First-principles data

When La4Zn2TaVO12 (P-1) is calculated with DFT (r2SCAN), the theoretical density is 7.25 g/cm^3, the formation energy with respect to competing phases is 26 meV/atom and the cohesive energy per atom is 6.38 eV per atom.
We ran r2SCAN+rVV10 on sodium tetrasulfide (#13) and found that its theoretical density is 1.96 g/cm^3 and its cohesive energy per atom is 3.01 eV per atom. In the lab, NaS2 (I-42d) shows a density of 2.08 g/cm³.
When Sr4AuAsS2 (I4/mmm) is calculated with DFT (r2SCAN), the theoretical density is 4.77 g/cm^3, the formation energy with respect to competing phases is 90 meV/atom and the cohesive energy per atom is 4.13 eV per atom.
We ran DFT (r2SCAN) on Mg13 Y7 (#129) and found that its theoretical density is 3.03 g/cm^3, its formation energy with respect to competing phases is 33 meV/atom, its cohesive energy per atom is 2.64 eV per atom and its total density of states (TDOS) at EF is 0.60 per eV per atom.
When F25 Li2 Mg22 N7 (#123) is calculated with DFT (r2SCAN), the theoretical density is 3.15 g/cm^3, the formation energy with respect to competing phases is 38 meV/atom and the cohesive energy per atom is 4.58 eV per atom.
When orthorhombic lanthanum ferrite (#62) is calculated with DFT (r2SCAN), the theoretical density is 6.64 g/cm^3, the formation energy with respect to competing phases is -70 meV/atom and the cohesive energy per atom is 6.21 eV per atom. Experimentally, it has a density of 6.705 g/cm³ (orthorhombic perovskite, Pbnm, powder, XRD Rietveld refinement).
When tin disulfide (#72) is calculated with r2SCAN+rVV10, the theoretical density is 3.49 g/cm^3, the formation energy with respect to competing phases is 157 meV/atom and the cohesive energy per atom is 3.57 eV per atom. In experiments on SnS2 (P-3m1), the density is 4.49 g/cm³ and the cohesive energy is 3.49 eV per atom (heats of formation).
When La1 Te2 Tl1 (#166) is calculated with r2SCAN+rVV10, the theoretical density is 6.63 g/cm^3, the formation energy with respect to competing phases is -5 meV/atom and the cohesive energy per atom is 4.20 eV per atom.
We ran DFT (r2SCAN) on Al6 Co1 (#63) and found that its theoretical density is 3.57 g/cm^3, its formation energy with respect to competing phases is 59 meV/atom, its cohesive energy per atom is 3.92 eV per atom and its total density of states (TDOS) at EF is 0.42 per eV per atom.
We ran r2SCAN+D4 on As1 Te4 Ti1 (#8) and found that its theoretical density is 6.28 g/cm^3 and its total density of states (TDOS) at EF is 0.016 per eV per atom.
We ran DFT (r2SCAN) on Au1 S2 Sc1 (#166) and found that its theoretical density is 5.59 g/cm^3, its formation energy with respect to competing phases is 23 meV/atom and its cohesive energy per atom is 4.71 eV per atom.
When Rh2Ge3Te3 (R-3) is calculated with DFT (r2SCAN), the theoretical density is 7.37 g/cm^3, the formation energy with respect to competing phases is -18 meV/atom and the cohesive energy per atom is 4.09 eV per atom.
We ran DFT (r2SCAN) on iron monosilicide (#221) and found that its theoretical density is 6.87 g/cm^3, its formation energy with respect to competing phases is 7 meV/atom, its cohesive energy per atom is 4.94 eV per atom and its total density of states (TDOS) at EF is 0.13 per eV per atom. Experiment gives FeSi (P213) a density of 6.16 g/cm³ (X-ray).
When H2 Mg1 O4 Sn1 (#12) is calculated with r2SCAN+rVV10, the theoretical density is 4.37 g/cm^3, the formation energy with respect to competing phases is 34 meV/atom and the cohesive energy per atom is 4.58 eV per atom.
When Ba2 Bi1 O6 Zn1 (#225) is calculated with DFT (r2SCAN), the theoretical density is 7.46 g/cm^3, the formation energy with respect to competing phases is 68 meV/atom, the cohesive energy per atom is 4.36 eV per atom and the total density of states (TDOS) at EF is 0.53 per eV per atom.
We ran DFT (r2SCAN) on FePt (I41/amd) and found that its theoretical density is 14.91 g/cm^3, its formation energy with respect to competing phases is 62 meV/atom, its cohesive energy per atom is 5.44 eV per atom and its total density of states (TDOS) at EF is 0.74 per eV per atom. As measured, FePt (tetraferroplatinum, tetragonal, P4/mmm) has a density of 15.16 g/cm³.
We ran r2SCAN+rVV10 on Lu1 Sb1 Se3 (#15) and found that its theoretical density is 6.10 g/cm^3, its formation energy with respect to competing phases is 20 meV/atom and its cohesive energy per atom is 4.27 eV per atom.
When Nb4 O24 Sn7 (#12) is calculated with DFT (r2SCAN), the theoretical density is 6.12 g/cm^3 and the cohesive energy per atom is 5.57 eV per atom.
When Ga1 Ni16 Si31 (#160) is calculated with DFT (r2SCAN), the theoretical density is 4.95 g/cm^3, the formation energy with respect to competing phases is 56 meV/atom, the cohesive energy per atom is 4.93 eV per atom and the total density of states (TDOS) at EF is 0.26 per eV per atom.
When Cs1 Sc6 Te8 (#51) is calculated with DFT (r2SCAN), the theoretical density is 4.87 g/cm^3, the formation energy with respect to competing phases is 52 meV/atom, the cohesive energy per atom is 4.26 eV per atom and the total density of states (TDOS) at EF is 0.47 per eV per atom.
We ran r2SCAN+rVV10 on K2VSbSe2S3 (Ama2) and found that its theoretical density is 3.22 g/cm^3, its formation energy with respect to competing phases is 45 meV/atom and its cohesive energy per atom is 3.66 eV per atom.
When Fe1 Gd1 Mg11 O36 Si11 (#6) is calculated with DFT (r2SCAN), the theoretical density is 4.48 g/cm^3, the formation energy with respect to competing phases is 278 meV/atom and the cohesive energy per atom is 5.79 eV per atom.
When Ba1 Cl1 F15 Pd7 (#146) is calculated with DFT (r2SCAN), the theoretical density is 5.96 g/cm^3, the formation energy with respect to competing phases is 54 meV/atom and the cohesive energy per atom is 3.55 eV per atom.
We ran DFT (r2SCAN) on Ag2 Al4 Bi1 Cu1 O12 (#47) and found that its theoretical density is 6.78 g/cm^3, its formation energy with respect to competing phases is 46 meV/atom and its cohesive energy per atom is 4.93 eV per atom.
We ran r2SCAN+rVV10 on Cs2 Hg1 Te1 (#225) and found that its theoretical density is 5.68 g/cm^3, its formation energy with respect to competing phases is 12 meV/atom and its cohesive energy per atom is 2.14 eV per atom.
We ran DFT (r2SCAN) on Ag2 Hf2 Ru7 Zr4 (#139) and found that its theoretical density is 10.72 g/cm^3, its cohesive energy per atom is 6.21 eV per atom and its total density of states (TDOS) at EF is 0.262 per eV per atom.
When Bi16 Cr1 Gd1 Ge14 Te48 (#157) is calculated with r2SCAN+rVV10, the theoretical density is 6.57 g/cm^3, the formation energy with respect to competing phases is 25 meV/atom, the cohesive energy per atom is 3.05 eV per atom and the total density of states (TDOS) at EF is 0.00 per eV per atom.
When In2 N4 W1 (#148) is calculated with DFT (r2SCAN), the theoretical density is 6.66 g/cm^3, the formation energy with respect to competing phases is 54 meV/atom and the cohesive energy per atom is 4.76 eV per atom.
We ran r2SCAN+rVV10 on Cs3In2B4N4 (P3m1) and found that its theoretical density is 3.23 g/cm^3, its formation energy with respect to competing phases is 50 meV/atom, its cohesive energy per atom is 4.90 eV per atom and its total density of states (TDOS) at EF is 0.26 per eV per atom.
We ran r2SCAN+rVV10 on As3 Ba8 K4 O4 Sb1 (#6) and found that its theoretical density is 4.80 g/cm^3, its formation energy with respect to competing phases is 26 meV/atom and its cohesive energy per atom is 3.96 eV per atom.
We ran DFT (r2SCAN) on CuAl2SCl5 (Pmna) and found that its theoretical density is 2.18 g/cm^3, its formation energy with respect to competing phases is 65 meV/atom and its cohesive energy per atom is 3.70 eV per atom.
We ran r2SCAN+U+rVV10 on F20 Mo3 Na2 (#147) and found that its theoretical density is 3.30 g/cm^3 and its formation energy with respect to competing phases is 23 meV/atom.